monoclinic Al5TaTi6 (space group P2/m, no. 10); MACE-MPA-0 (machine-learned potential); formation energy: -0.33 eV/atom
monoclinic tritin tetraoxide (Sn3O4) (space group P2_1/c, no. 14); LDA (remark: doubtful: it includes the strain energy of another functional's geometry); formation energy: -1.77 eV/atom